First-principles data

* Nb4Ru5Co (No. 12): DFT (r2SCAN) mean separation ⟨d⟩ between niobium and its 8 closest neighbors 2.680 angstrom
* Ti2Ta3NbMo10 (No. 47): DFT (r2SCAN) mean separation ⟨d⟩ between niobium and its 8 closest neighbors 2.757 angstrom
* Nb3V2Ru3 (Amm2): DFT (r2SCAN) mean separation ⟨d⟩ between niobium and its 8 closest neighbors 2.700 angstrom
* Ta11NbSe48I4 (No. 3): DFT (PBEsol) mean separation ⟨d⟩ between niobium and its 8 closest neighbors 2.653 angstrom, mean separation ⟨d⟩ between tantalum and its 8 closest neighbors 2.647 angstrom
* Ta4Nb2V (No. 11): DFT (PBEsol) mean separation ⟨d⟩ between niobium and its 8 closest neighbors 2.804 angstrom, mean separation ⟨d⟩ between vanadium and its 8 closest neighbors 2.777 angstrom
* Ta5NbTe8 (No. 6): DFT (r2SCAN) mean separation ⟨d⟩ between niobium and its 8 closest neighbors 2.888 angstrom, mean separation ⟨d⟩ between tantalum and its 8 closest neighbors 2.881 angstrom
* Ta4Nb3W3 (No. 38): DFT (r2SCAN) mean separation ⟨d⟩ between niobium and its 8 closest neighbors 2.832 angstrom
* Nb4SeS11 (No. 6): r²SCAN+D3(BJ) mean separation ⟨d⟩ between niobium and its 8 closest neighbors 2.546 angstrom
* WTa4Nb2 (No. 8): DFT (r2SCAN) mean separation ⟨d⟩ between niobium and its 8 closest neighbors 2.839 angstrom, mean separation ⟨d⟩ between tantalum and its 8 closest neighbors 2.854 angstrom
* TaNb5W4Mo4 (No. 38): DFT (r2SCAN) mean separation ⟨d⟩ between niobium and its 8 closest neighbors 2.807 angstrom